[r2SCAN+rVV10] Sr3PtBi2 in Pnma: density = 7.39 g/cm³, energy above competing phases = 40 meV/atom, cohesive energy = 3.86 eV/atom, states at Fermi level = 0.03 per eV per atom